With DFT-r2SCAN, we obtain for an O atom (bonded to 2 Ga and 1 Zn; 2.92 Å from the defect) at interstitial H (charge -1; as H on metal; nearest metals Ga at 1.6 Å, Zn at 1.9 Å, Ga at 3.0 Å, Ga at 3.3 Å and Ga at 3.6 Å) in amorphous Ga-Zn oxide (Ga:Zn = 2:1) (remark: such values missed their lab check; a learned potential made the glass; usually not the lowest form at this charge; includes a lasting rearrangement of the glass) an electric quadrupole coupling constant C_Q of the O-17 nucleus of 5.35 MHz and an asymmetry η$_{Q}$ of the quadrupole coupling tensor of 0.58.
With r2SCAN molecular dynamics, we obtain for the recoil ejection of Cl from the surface of AlN(0001), with NH2 on three in four of the top Al atoms and NH3 on the rest, then modified (NH2 replaced by Cl: 1.0 per nm²) (kick along the outward normal to the Cl atom, which has 1 Cl-Al bond to the surface and lies 0.22 Å below the highest atom, 1.00 nm² cell at 0 K, one trajectory after a recoil of 6.736 eV) a kinetic energy of Cl along the surface normal at t = 8.78 fs of 6.26 eV, a kinetic energy of Cl along the surface normal at t = 17.78 fs of 5.67 eV, a kinetic energy of Cl along the surface normal at t = 26.78 fs of 5.16 eV, a kinetic energy of Cl along the surface normal at t = 37.28 fs of 4.61 eV, a kinetic energy of Cl along the surface normal at t = 46.28 fs of 4.19 eV and a kinetic energy of Cl along the surface normal at t = 58.28 fs of 3.71 eV.
Calculations on the OH-terminated Si(111) face (OH:Si = 1:1 in the top layer) after 2.6 OH per nm² are replaced by F (1.15 nm² cell) with rev-vdW-DF2//r2SCAN+rVV10 (remark: r2SCAN+rVV10 missed its lab check on level shifts) yield a modification-induced vacuum level shift, measured against the potential deep inside the slab of 0.58 eV.
With r2SCAN on r2SCAN+rVV10 geometries, we obtain for a surface Ge atom (bonded to 3 Ge, and to Hf of the adsorbate; 0.5 Å below the adsorbate-free surface's top heavy atom) beside intact adsorbed HfI4 on bare Ge(100) p(2×2) surface with tilted dimers (coverage 0.78 per nm²) a Bader effective charge of germanium in the ground state of -0.30 e and a Bader charge on core-ionised Ge, counting the hole's positive charge of -0.57 e.